Simulation summary

We ran r2SCAN with HSE06 band edges on YAu on top of SiGe(100) (remark: this method failed its lab check) and found that its n-SBH is 0.23 eV and its p-SBH is 0.81 eV.
When NbO on InP(001) is calculated with r2SCAN with HSE06 band edges (remark: this method failed its lab check), the n-SBH is 0.59 eV and the p-SBH is 0.75 eV.